First-principles data

Ag2Ga2Te3S (C2), electrons | r²SCAN+SOC | highest power factor over relaxation time (300 K) 1.3 ×10¹⁰ W/(m K² s) | highest power factor over relaxation time (600 K) 5.7 ×10¹⁰ W/(m K² s) | highest power factor over relaxation time (900 K) 15 ×10¹⁰ W/(m K² s)
C6H6Li2O6 (C2/m) | r²SCAN+rVV10 | energy of formation -0.93 eV per atom
CaGa2Te4 (Cccm), at 300 K | r²SCAN+rVV10 | lattice thermal conductivity within one 100 nm grain (a) 1.6 W/(m K) | lattice thermal conductivity within one 100 nm grain (b) 0.83 W/(m K) | lattice thermal conductivity within one 100 nm grain (c) 0.77 W/(m K)
B6InMnO18Sr6 (P-1), at 600 K | r²SCAN+U | lattice thermal conductivity (a) 1.5 W/(m K) | lattice thermal conductivity (b) 1.4 W/(m K) | lattice thermal conductivity (c) 1.3 W/(m K)